Relaxed structures from a DFT study of Ag on Zn's site next to N on O's site in ZnO (P63mc)

They can include metastable forms, forms that only their symmetry keeps from distorting, and reference structures, such as a clean host or a free molecule. Many lattices were held, and may come from another functional. Learned potentials proposed many of the starting structures, and made any amorphous part.

A supercell with the defect (1 Ag, 1 N, 69 O and 69 Zn atoms, charge -1, net moment 1 μB), relaxed in HSE06:
140
Lattice="0 11.2078 -5.2115 8.0885 -8.4059 -5.2115 -8.0885 -8.4059 -5.2115" pbc="T T T"
O -0.003 -9.349 -13.648
O -0.025 -3.724 -13.635
Zn 1.618 -4.673 -13.095
Zn -0.003 -7.478 -13.03
Zn -1.621 -4.68 -13.032
Zn -3.222 -1.892 -13.025
Zn -0.002 -1.866 -13.034
Zn 3.238 -1.865 -13.033
O -3.227 -7.477 -11.076
O -1.623 -4.681 -11.052
O 1.618 -4.673 -11.087
O -3.226 -1.884 -11.05
O 0.001 -1.865 -11.052
O 3.235 -1.865 -11.051
O -1.617 0.937 -11.05
O 1.618 0.932 -11.053
O -0.027 -13.041 -11.04
O -1.627 -10.259 -11.041
O 1.618 -10.277 -11.041
O -0.002 -7.479 -11.05
O 3.237 -7.479 -11.05
O -4.836 0.888 -11.046
O 4.853 0.938 -11.05
Zn 0.003 -3.745 -10.453
Zn 3.232 -3.745 -10.453
Zn -0.009 -14.94 -10.441
Zn 1.618 -12.16 -10.428
Zn -1.641 -12.128 -10.421
Zn 0 -9.343 -10.422
Zn -1.622 -6.547 -10.42
Zn 1.618 -6.533 -10.447
Zn -3.237 -3.75 -10.413
Zn -4.848 -0.963 -10.416
Zn -1.621 -0.933 -10.435
Zn 1.617 -0.935 -10.428
Zn 4.856 -0.933 -10.434
Zn -6.47 1.851 -10.441
Zn -3.251 1.874 -10.435
Zn 0 1.869 -10.428
Zn 3.235 1.869 -10.428
Zn 6.487 1.874 -10.434
O 1.617 -6.532 -8.464
O -4.635 -6.407 -8.52
O 0.006 -3.736 -8.471
O 3.229 -3.736 -8.471
O -1.61 -0.922 -8.461
O 1.617 -0.93 -8.451
O 4.845 -0.921 -8.46
O -3.238 1.863 -8.453
O 0.007 1.87 -8.451
O 3.228 1.87 -8.45
O 6.473 1.863 -8.453
O -1.617 4.656 -8.453
O 1.618 4.673 -8.458
O 4.853 4.655 -8.453
O -1.622 -12.137 -8.44
O 1.618 -12.144 -8.444
O -3.233 -9.343 -8.443
O 0.004 -9.346 -8.442
O 3.231 -9.346 -8.442
O -1.569 -6.537 -8.449
O 4.803 -6.537 -8.449
O -6.471 -3.728 -8.438
O -3.204 -3.693 -8.443
O 6.438 -3.691 -8.443
O -4.85 -0.943 -8.436
O -6.471 1.836 -8.424
O -4.826 4.683 -8.42
Zn -4.835 -10.314 -7.81
Zn -1.619 -10.271 -7.817
Zn 1.617 -10.283 -7.82
Zn 4.854 -10.271 -7.816
Zn -3.201 -7.469 -7.81
Zn 0.02 -7.477 -7.821
Zn 3.214 -7.477 -7.821
Zn -1.613 -4.671 -7.832
Zn 1.618 -4.667 -7.835
Zn 4.849 -4.671 -7.833
Zn -4.831 -4.634 -7.804
Zn -6.471 -1.866 -7.808
Zn -0.003 -1.873 -7.842
Zn 3.238 -1.873 -7.843
Zn -3.219 -1.846 -7.807
Zn 6.454 -1.845 -7.807
Zn -4.85 0.928 -7.818
Zn -1.616 0.94 -7.835
Zn 1.618 0.933 -7.813
Zn 4.851 0.941 -7.834
Zn -3.231 3.725 -7.819
Zn 0.006 3.742 -7.831
Zn 3.23 3.741 -7.83
Zn -1.631 6.514 -7.813
Zn 1.618 6.542 -7.82
O 1.618 -4.662 -5.856
O -0.014 -1.873 -5.872
O 3.249 -1.873 -5.872
O -1.627 0.927 -5.867
O 0.003 3.752 -5.863
O 3.233 3.75 -5.862
O -3.195 -7.469 -5.835
O 0.015 -7.474 -5.843
O 3.221 -7.474 -5.842
O 6.431 -7.469 -5.836
O -1.606 -4.665 -5.85
O 4.842 -4.665 -5.85
O -4.826 -4.636 -5.827
O -3.227 -1.853 -5.83
O 1.617 0.934 -5.833
O -3.23 3.725 -5.839
O -1.627 6.522 -5.838
O 1.618 6.526 -5.838
O -0.017 9.294 -5.833
N -6.469 -7.476 -5.636
Zn -4.843 -6.534 -5.225
Zn -1.599 -6.529 -5.218
Zn 1.618 -6.523 -5.218
Zn 4.835 -6.529 -5.218
Zn -3.212 -3.722 -5.208
Zn 0.005 -3.726 -5.212
Zn 3.23 -3.726 -5.212
Zn 1.617 -0.952 -5.233
Zn -4.853 -0.937 -5.21
Zn -1.603 -0.924 -5.209
Zn 4.838 -0.924 -5.209
Zn -3.231 1.858 -5.208
Zn -0.014 1.878 -5.227
Zn 3.247 1.877 -5.224
Zn -1.616 4.656 -5.201
Zn 1.618 4.659 -5.205
Zn -0.005 7.443 -5.204
O 1.617 -1.199 -3.317
O -0.223 2.002 -3.313
O -0.023 -3.787 -3.241
O 3.258 -3.787 -3.241
O -3.231 -3.731 -3.228
O -1.621 -0.937 -3.231
Zn -0.018 -1.908 -2.598
Zn -1.654 0.937 -2.599
Ag 1.615 0.927 -2.568
Zn -0.023 3.773 -2.594
